Simulation summary

hexagonal Sc4GaC2Sb [P-6m2] / DFT (PBEsol) / volume per atom 17.1 A^3/atom
cubic AuAgZnIn [F-43m] / HSE12 / calculated energy band gap 0.00 eV